Simulation summary

Formula	Symmetry	Case	Functional	Remark	Result
Zr2Si (dizirconium silicide)	I4/mcm, tetragonal	0.2 at.% Si-rich	r2SCAN + transition-state theory with r2SCAN vibrations	this method missed its lab check on diffusion in compounds; a lower path may exist	local Arrhenius slope −kB ∂ln D/∂(1/T) at 300 °C for net-transport, non-tracer D of whole formula units within the basal plane 4.67 eV; base-10 logarithm of the in-plane (basal) formula-unit diffusion coefficient for net, non-tracer transport, in cm²/s, at 100 °C -64.1; base-10 logarithm of the in-plane (basal) formula-unit diffusion coefficient for net, non-tracer transport, in cm²/s, at 300 °C -42.5; base-10 logarithm of the in-plane (basal) formula-unit diffusion coefficient for net, non-tracer transport, in cm²/s, at 400 °C -36.4; frequency factor for net diffusion of entire formula units perpendicular to the c axis (not tracer diffusion) 0.03 cm²/s; basal-plane activation volume for net diffusive transport of whole formula units (not tracer diffusion) 1.09 atomic volumes
elementary step SiF3* + * → SiF2* + F* on Mo(321)	-	-	r2SCAN+rVV10//rev-vdW-DF2	not checked against measurements	reaction energy relative to isolated adsorbed species, without coadsorbate interactions -0.70 eV
a-Si3N4 with an areal density of 4.3 per nm² for NH2 and 4.3 per nm² for NH	-	reaction NH2* + CF3C2H4SH → C3H4F3S* + NH3, 1.16 nm² supercell, gas pressure 10 Pa	transition-state theory on rev-vdW-DF2//r2SCAN+rVV10	not checked against measurements; its edge-sharing tetrahedra may be unusually reactive; one patch of a glass that a learned potential made; the slab has a lower form	activation energy from the local Arrhenius slope for gaseous product desorption at 250 °C 0.40 eV; log10(k_des/s⁻¹) of the gaseous product at 250 °C 10.9
(000-1)-oriented 4H-SiC with its surface capped by H atoms	-	neutral N atom on Si's site, slab area 0.98 nm² per cell	HSE06-D3(BJ)//r2SCAN+rVV10	r2SCAN+rVV10 missed its lab check; includes a rearrangement of the surface; the dopant has lost some of that site's bonds	segregation energy from the sixth atomic layer to the second atomic layer (negative if favourable) -1.06 eV; segregation energy from the sixth atomic layer to the fourth atomic layer (negative if favourable) -0.12 eV